Calculated properties

At the G0W0@ωB97X-D3(BJ)//ωB97X-D3(BJ) level, gaseous MgCp(NEt2) (name: (cyclopentadienyl)(diethylamido)magnesium) (remark: not checked against measurements) shows a binding energy of occupied level 20 counted down from the HOMO, degenerate levels counted once of 24.2 eV, a binding energy of occupied level 21 counted down from the HOMO, degenerate levels counted once of 26.5 eV and a binding energy of occupied level 22 counted down from the HOMO, degenerate levels counted once of 27.0 eV.